{"compound": "Al3Sc", "space_group": "Pm-3m, cubic", "system": "Sc–vacancy pair on the Al sublattice", "method": "DFT (r2SCAN)", "remark": "not checked against measurements", "migration volume [Å^3]": 2.8, "Vineyard attempt frequency [THz]": 4.0, "magnitude of the imaginary frequency at the saddle point [THz]": 4.4}
{"compound": "amorphous 1:4:1 indium-gallium-zinc oxide", "system": "O atom (bonded to 3 Ga; 3.26 Å from the defect) at interstitial H (charge -1; as a hydroxyl; nearest metals Ga at 2.4 Å, Ga at 2.5 Å, Ga at 2.9 Å, In at 3.1 Å and Ga at 3.3 Å)", "method": "HSE06 on r²SCAN geometries", "remark": "such values missed their lab check; a learned potential made the glass; metals trap two of the electrons, and in HSE06 such forms are almost never as stable as charge +1", "¹⁷O C_Q [MHz]": 5.03}
{"compound": "Si-site Mo at the commensurate tetragonal MoSi2(110)/TiN(111) heterointerface, N-terminated on the TiN side", "system": "TiN strained 0.9% and 0.6% to fit a 4:9 surface-cell match at 0.1°, antisite density one per 0.71 nm²", "method": "DFT-PBEsol", "remark": "the same calculation in r2SCAN missed its lab check; an idealized interface, with no sites tried inside the TiN; the fracture surfaces are metastable", "negative of the Rice–Wang embrittling potency for an antisite atom on the TiN fracture surface [eV]": -0.82}
{"compound": "the Σ3 (55-7)/(-1-13)[1-10] asymmetric tilt grain boundary in diamond-cubic Si", "method": "DFT (r2SCAN)", "remark": "from thin grains and few k-points, so it can be tenths of an eV off; a lower structure may exist; the boundary was relaxed in a higher electronic state", "calculated Eg [eV]": 0.65}
{"compound": "SiO2(101) (α-cristobalite, 4.9 single silanols/nm²)", "system": "band of the symmetric C-H stretch of CH3 bonded to C (one mode per cell) at the reacting site after the step O-H* + Ru(EtCp)(dmpd) → O-Ru(EtCp)* + Hdmpd (dmpd = 2,4-dimethylpentadienyl), simulation cell of 1.6 nm²", "method": "DFT-PBEsol", "remark": "the product may have lower forms", "mean internuclear distance r of the bonds taking part in the stretch [Å]": 1.103}
{"compound": "amorphous InGaZnO4 with 6.9 OH groups/nm²", "system": "Si atom (in H8NSi3; bonded to 3 H and N; one of 2 alike) of reacted trisilylamine (split into H8NSi3 (on O) and H (on Ga)), θ = 0.86 nm⁻²", "method": "PBEsol ΔSCF on r²SCAN+rVV10 geometries", "remark": "its lab check passed, but had no case like this; one small patch, and a learned potential made the glass; the surface is metastable, as it has a lower form; other products may be lower", "Si 2p3/2 BE (vs. E_vac of the adsorbate-free surface, one-point calibration to experiment) [eV]": 105.85}
{"compound": "reaction Al(N(CH3)2)Cl2* → Al(N(CH3)2)Cl* + Cl* on Al-terminated θ-CuAl2(001)", "method": "harmonic transition-state theory on rev-vdW-DF2", "remark": "this method missed its lab check on barriers", "log10 of the forward rate coefficient in s⁻¹ at 200 °C": 9.6, "log10 of the forward rate coefficient in s⁻¹ at 300 °C": 10.2, "log10 of the forward rate coefficient in s⁻¹ at 400 °C": 10.6, "common logarithm of the rate constant of the back reaction in s⁻¹ per site, at 300 °C and unit coverages": 9.8, "log₁₀ of the surface reaction probability per collision from the gas phase at 300 °C": 0.0}
{"compound": "amorphous Si2N2O (1.7 NH2/nm², 3.4 OH/nm², 3.4 NH/nm²)", "system": "reaction N-H* + Si2H6 → N-SiH3* + SiH4, 1.18 nm² surface unit cell, gas-phase pressure of 10 Pa", "method": "transition-state theory on optB88-vdW//r²SCAN+rVV10", "remark": "r2SCAN+rVV10 missed its lab check on sticking probabilities; its edge-sharing tetrahedra may be unusually reactive; one patch of a glass that a learned potential made; the slab has a lower form; with estimated vibrations", "log10(r_net / s⁻¹) per site at 150 °C, competing reactions neglected": -13.4, "log10(r_net / s⁻¹) per site at 250 °C, competing reactions neglected": -10.7, "log10(r_net / s⁻¹) per site at 350 °C, competing reactions neglected": -8.9, "log10(r_net / s⁻¹) per site at 450 °C, competing reactions neglected": -7.6}
{"compound": "polar o-phase Hf0.5Zr0.5O2 (Pca2_1) doped with Al on 6.25% of cation sites, with 1.56% of the O sites vacant for charge compensation and a further 3.12% vacant uncompensated", "system": "no applied stress, one quasirandom Hf15Zr15Al2O61 supercell, single-domain homogeneous reversal by way of the T phase (P4_2/nmc)", "method": "DFT (r2SCAN)", "remark": "not checked against measurements", "activation barrier for ferroelectric switching [meV per formula unit]": 64.1, "ΔE(reversed − initial), same dopant site occupancy [meV per formula unit]": 56.0, "Ps = ΔP/2 along the c axis [μC/cm²]": 48.2}
{"compound": "gaseous TaF4Cl⁺", "system": "doublet, cation of: chlorotetrafluorotantalum", "method": "ωB97X-D3(BJ)", "Hirshfeld charge of the tantalum atom [e]": 1.17, "lowest net atomic charge on F from Hirshfeld population analysis [e]": -0.13, "highest Hirshfeld charge on any F atom [e]": -0.11, "Hirshfeld charge of the chlorine atom [e]": 0.32, "Ta Hirshfeld spin population": 0.01, "lowest Hirshfeld spin population on a single F atom": 0.00}
{"compound": "baddeleyite-type HfO2", "system": "Ta dopant on a Hf site (TaHf), charge 0, spin 1/2, about C1 symmetry, nucleus: Hf with 7 O at 2.04 to 2.24 Å, 3.42 Å from the atom with the most spin", "method": "hybrid DFT (HSE06)", "spin-up minus spin-down electron count in the atom's Voronoi cell [electrons]": 0.008, "s contribution to the site's PAW-sphere spin magnetisation [electrons]": 0.001, "atomic d spin population ρd (PAW sphere) [electrons]": 0.007}
{"compound": "HfSi2", "space_group": "Cmcm, orthorhombic", "system": "Si self-interstitial (Si_{i})", "method": "PBEsol + transition-state theory with r²SCAN vibrations", "remark": "the same calculation in r2SCAN missed its lab check on diffusion in compounds", "log10 of the defect diffusion coefficient along the c axis in cm²/s at 300 °C": -9.4}